## PdMo2V3 (P4/mmm, no. 123), neutral Pd-site vacancy, 24 atoms per supercell, pure elements as reference
r²SCAN+SOC results
ΔE_f: 2.28 eV

## HgSn5Se6 (C2/m, no. 12), neutral Sn-site vacancy (site 3 of 3), 36 atoms per supercell, pure elements as reference
r²SCAN+SOC results
remark: doubtful: it includes the strain energy of another functional's geometry
ΔE_f: 0.20 eV